DFT results

- In3AlN4 (Pm): PBEsol mean atomic volume 14.0 Å³ per atom
- PbGe (F-43m), neutral V_{Pb}, 32 atoms/cell: PBE mean radial shift ⟨Δr⟩ of the defect's first neighbours (negative if inward) -0.874 Å, maximum change in position of a host atom 0.874 Å
- Nb2O5 (Pmmn): PBE (remark: doubtful: it includes the strain energy of another functional's geometry) formation energy -2.62 eV/atom; vs experimental value: Nb2O5 (phase not stated): formation enthalpy -2.8144 eV/atom (298 K)
- CrZnTe2 (11-20) (R-3m), 7.9 Å thick layer: PBEsol (remark: not the ground state) total magnetic moment per atom 0.97 μB/atom
- K4HfZrF12 (C2): PBE (remark: doubtful) me* 7.09 mₑ
- In2GaAl2P5 (11-20) (R3m), 4.0 Å thick layer: revPBE+D3(BJ) theoretical lowest direct band-gap energy E_dir 2.234 eV
- CsTlO (P-1): MACE-MPA-0 (machine-learned potential) mean atomic volume 29.5 Å³ per atom
- ScCu2N2I (P-6m2), neutral V_{Sc}, relative to the pure elements, supercell of 24 atoms: rev-vdW-DF2 (remark: doubtful: a reported test of magnetic order or of stability may not show what is said of it) defect formation enthalpy ΔHf 4.11 eV
- MnAu2Al (110) (Fm-3m), 9.0 Å thick layer: PBE mean nearest-neighbour (NN) spacing 2.758 Å, slab thickness between the outermost nuclei 6.928 Å, shortest interatomic distance d_min 2.744 Å
- Ba3ZrSnO7 (I4mm), neutral V_{Ba} (site 1 of 3), 24 atoms/cell: PBE mean radial shift ⟨Δr⟩ of the defect's first neighbours (negative if inward) 0.056 Å, maximum change in position of a host atom 0.111 Å
- CuAu-ordered CuInS2 (P-4m2), Co substituting for Cu, 1 in 8: r2SCAN+rVV10 (remark: doubtful: it includes the strain energy of another functional's geometry) substitutional energy 0.81 eV
- Ru3RhAl4 (Im-3m): r2SCAN formation energy -0.85 eV/atom
- Al4PAs3 (Amm2), Ge_{P}, substitution level 1/8: PBEsol a 3.983 Å, unit-cell parameter b 7.952 Å, lattice parameter c 11.28 Å, mean distance between the dopant and its 4 nearest neighbours 2.442 Å, change in cell volume per atom 0.496 %
- WSeS (tungsten sulfide selenide) (C2/m), two-dimensional crystal, 2-layer stack: SevenNet-0+D3(BJ) (machine-learned potential) cleaving energy 0.51 J/m2
- CdZn4S4Se (Cm), neutral Cd-on-Zn antisite (site 3 of 4), 30-atom cell, from the pure elements: PBE defect formation enthalpy ΔHf 0.37 eV
- perovskite KNiF3 (Pm-3m), neutral K vacancy, 40-atom cell: r2SCAN+rVV10 theoretical largest eigenvalue gap in the neighborhood of the Fermi level 3.036 eV, theoretical E_LUMO − E_HOMO 0.000 eV; vs experimental value: undoped KNiF3 (cubic perovskite, Pm-3m): band gap 6.2 eV (approximate value)
- Si2N2O (Cmc21), Sb substituting for Si, 1 in 12: LAK (remark: doubtful: it includes the strain energy of another functional's geometry) substitutional energy 6.40 eV
- Sc4IrCuZn2 (R-3m), Ca_{Sc} (next to 1 Cu, 3 Ir and 4 Zn), substitution level 1/16: optB88-vdW (remark: doubtful: the average over energy may be far from the value at the Fermi level itself, and can even change the other way) average DOS within approximately ±0.4 eV of the Fermi level 0.665 states/eV per atom
- In4Al4P4SbAs3 (Cm): PBE theoretical band-gap energy 0.61 eV
- Mo4Se7Te (P3m1), neutral V_{Se} (site 5 of 7), 36 atoms/cell: PBE+D3(BJ) (remark: doubtful) total spin magnetic moment of the cell 0.123 μ_B, largest atomic spin magnetic moment 0.031 μ_B
- WP2 (C2/m), (110) surface, 5.8 Å film: LDA (remark: doubtful: it includes the strain energy of another functional's geometry) surface energy per unit area 1.80 J/m2
- IrAgTe4 (P21/c), (010) surface, 6.6 Å film: PBEsol electron affinity χ 4.49 eV
- Ca4Te3Se (Pm-3m), S_{Se}, substitution level 1/4: PBEsol a 6.195 Å, mean distance between the dopant and its 6 nearest neighbours 3.031 Å, change in cell volume per atom -0.534 %
- 2H β-gallium monoselenide, two-dimensional crystal, 2-layer stack: LDA me* 0.13 mₑ